First-principles data

Within transition-state theory on HSE06-D3(BJ)//r²SCAN+rVV10 (no better than guessing on published processes), the initial uptake of HfCl4 after the inhibitor (dimethylamino)trimethylsilane (100 Pa; a full layer wherever it stays) on Si0.5Ge0.5(100)-(2×1), with one H on each dimer atom versus amorphous SiO2 with 4.1 OH per nm² (gas-phase precursor at a pressure of 10 Pa) (remark: r2SCAN+rVV10 missed its lab check on sticking probabilities; first steps on ideal surfaces, not a film's selectivity; one patch of a glass that a learned potential made; the limits are for a further step that takes 1 s or no time; the slab has a lower form; this approach missed its lab check on selectivity; uptake on SiO2 may be too high) is found to have a lower bound on log10 of the ratio of the uptake rate on H-terminated SiGe to that on SiO2 at 150 °C of 1.7, a lower bound on log10 of the ratio of the uptake rate on H-terminated SiGe to that on SiO2 at 250 °C of 1.7, an upper bound on the base-10 logarithm of the ratio of the uptake rate on hydrogen-passivated SiGe to that on SiO2 at 150 °C of 4.0 and an upper bound on the base-10 logarithm of the ratio of the uptake rate on hydrogen-passivated SiGe to that on SiO2 at 250 °C of 3.4.